DD-RSH-CAM gives Se substituting for S in Ag2ZnSnS4 in I-42m (1 in 16) a theoretical largest eigenvalue gap in the neighborhood of the Fermi level of 1.603 eV and a theoretical energy gap between occupied and unoccupied states of 1.603 eV.

HSE06+D3(BJ) gives a neutral Se vacancy (6-fold site) in Sb2Se in P-3m1 (36-atom cell) a theoretical energy gap between occupied and unoccupied states of 0.000 eV.

PET-OMAD-S (machine-learned potential) predicts that tetragonal LaRhGa3 in I4mm has an isotropic shear modulus μ (Hill approximation) of 21.52 GPa, an aggregate Young's modulus Y (VRH) of 59.67 GPa, an elastic modulus C11 of 108.7 GPa, an elastic modulus C12 of 70.82 GPa, an elastic modulus C13 of 72.70 GPa and an elastic modulus C33 of 143.5 GPa.

DFT (r2SCAN) gives the (11-20) surface of Pt2SnBi in P-6m2 (10.6 Å film) a ⟨dNN⟩ of 2.712 Å, a film thickness (nucleus to nucleus) of 8.794 Å and a minimum atomic pair distance r_min of 2.641 Å.

hybrid DFT (HSE06) gives a substitutional carbon impurity at the nitrogen site (CN) (next to 3 Hf and 3 Mo) in hexagonal HfZrMoN3 in P63mc (1 out of 24) a density of states within about 0.4 eV of the Fermi energy of 0.362 states/eV per atom.

HSEsol+SOC gives an orthorhombic PbO2(100) slab in Pnma (12.2 Å thick layer) an ionization potential (IP) of 7.88 eV.

DFT (PBEsol) predicts that a neutral missing titanium atom (VTi) (next to 2 C and 4 N) in triclinic CrTiCN in P-1 (32-site supercell, all Δμ = 0 relative to the elemental phases) has a formation energy of 4.65 eV.

TM predicts that tetragonal LaTa2Ru3 in P4/mmm has a density of states within about 0.2 eV of the Fermi energy of 0.680 states/eV per atom.

DFT (r2SCAN) gives monoclinic ScMnO3 in P21/c (remark: not the ground state) a largest on-site spin moment of 3.441 μB. Measurements on ScMnO3 (hexagonal YMnO3 type, P63cm) find an ordered moment of 4 μB (for Mn, approximate, neutron diffraction).

r2SCAN+SOC gives Ta2NbGa2 in P4/mbm an E_form of -0.37 eV/atom.

hybrid DFT (HSE06) predicts that hexagonal Ru6Ge2Si in P-62m has a theoretical band gap Eg of 0.00 eV.

DFT (PBEsol) predicts that orthorhombic Cd3SSeTe in Imm2 (remark: doubtful: it relaxed to a cell whose proportions differ from the given one's by over 8%) has an electron effective mass m* of 0.06 m0.

DFT (PBEsol) gives a neutral lithium interstitial defect (Li_i) in orthorhombic LaGaOSe2 in Pca21 (40-site supercell, all Δμ = 0 relative to the elemental phases) a formation energy of -0.47 eV.

hybrid DFT (HSE06) predicts that tetragonal ZrFe4Si2 in P42/mnm has a density of states within about 0.4 eV of the Fermi energy of 0.397 states/eV per atom, a DOS spin polarization near EF of -13.42 % and a largest on-site spin moment of 2.778 μB.

hybrid DFT (HSE06) predicts that a trigonal RaCd2P2(11-20) slab in P-3m1 (4.4 Å thick layer) has a conduction band minimum below the vacuum level of 2.59 eV.

DFT (PBEsol) predicts that a (110) slab of FeIr4Zn (about 8 Å thick, with cobalt in place of the outermost iron) has a density of states within about 0.2 eV of the Fermi energy of 1.213 states/eV per atom, a DOS spin polarization near EF of -3.32 % and a largest on-site spin moment of 2.234 μB.

DFT (PBEsol) gives a substitutional molybdenum impurity at the manganese site (MoMn) in orthorhombic YMnGe in Pnma (1 out of 8) a density of states within about 0.4 eV of the Fermi energy of 0.801 states/eV per atom, a DOS spin polarization near EF of -7.03 %, a total magnetic moment per cell of 2.368 μB and a largest on-site spin moment of 3.089 μB.

GAM predicts that trigonal Ca6SO2Cl6 in P-31m has a relative permittivity εr (electronic contribution, averaged over directions) of 3.115, a mean long-wavelength refractive index of 1.765 and a birefringence n∥ − n⊥ relative to the optic axis of -0.098.

r2SCAN+SOC gives a monoclinic PdAg4Sn(010) slab in C2/m (6.4 Å thick layer) a theoretical band gap Eg of 0.00 eV.

SCAN predicts that tetragonal CaMg2Pd9 in P4/mmm has a density of states within about 0.4 eV of the Fermi energy of 0.787 states/eV per atom.

MS-B86bl predicts that a rhombohedral Ga2PAs(11-20) slab in R-3m (9.8 Å thick layer) has an ionization potential (IP) of 4.92 eV.

DFT (LDA) predicts that a monoclinic Ta2Co3Cu3(010) slab in Cm (5.4 Å thick layer) has a theoretical band gap Eg of 0.00 eV.

MS-B86bl predicts that a substitutional bismuth impurity at the iron site (BiFe) (13-fold site) in cubic Fe5Al8 in I-43m (1 out of 10) has a density of states within about 0.4 eV of the Fermi energy of 0.491 states/eV per atom, a DOS spin polarization near EF of -26.35 %, a total magnetic moment per cell of 14.94 μB and a largest on-site spin moment of 2.163 μB.

r2SCAN+rVV10 predicts that a neutral missing platinum atom (VPt) in trigonal CoPtF6 in P-31c (simulation box of 48 atoms) has a total magnetic moment per cell of 22 μB and a largest on-site spin moment of 2.903 μB.

DFT (r2SCAN) gives a substitutional aluminum impurity at the indium site (AlIn) (next to 6 Au and 4 Cu) in tetragonal Au3CuIn2 in P4mm (1 out of 8) a density of states within about 0.4 eV of the Fermi energy of 0.318 states/eV per atom.

PBEsol+DMFT gives a trigonal FeIr2(11-20) slab in P-3m1 (5.3 Å thick layer) a largest screened d-shell local moment in the paramagnetic phase of 2.717 μB and a largest instantaneous d-electron local moment of 2.912 μB.

DFT (LDA) predicts that orthorhombic CsRbTe3 in Cmc21 (remark: doubtful: it includes the strain energy of another functional's geometry) has an E_form of -0.71 eV/atom.

DFT (PBEsol) predicts that a (110) slab of CoPt2Cu (about 8 Å thick, with iridium in place of the outermost cobalt) has a density of states within about 0.2 eV of the Fermi energy of 1.103 states/eV per atom, a DOS spin polarization near EF of -29.97 % and a largest on-site spin moment of 2.038 μB.

hybrid DFT (HSE06) gives a substitutional lutetium impurity at the magnesium site (LuMg) in gamma-Mg2SiO4 (1 out of 8) a theoretical largest eigenvalue gap in the neighborhood of the Fermi level of 4.676 eV, a theoretical energy gap between occupied and unoccupied states of 0.514 eV and a total magnetic moment per cell of 1 μB. Measurements on undoped Mg2SiO4 (forsterite, Pnma) find an optical gap of 7.5 eV (single crystal, onset of absorption, possibly excitonic, band gap may be higher, optical transmission).

DFT (PBEsol) predicts that a substitutional aluminum impurity at the zinc site (AlZn) in trigonal SrZn2P2 in P-3m1 (1 out of 12) has a substitution energy E_sub of 0.17 eV.

DFT (r2SCAN) gives a substitutional hafnium impurity at the scandium site (HfSc) (14-fold site) in rhombohedral Sc3Rh4Zn in R-3m (1 out of 12) a substitution energy E_sub of -0.09 eV.

DFT (PBEsol) gives a tetragonal Rb2PdH4(100) slab in I4/mmm (9.0 Å thick layer) a conduction band minimum below the vacuum level of 2.09 eV.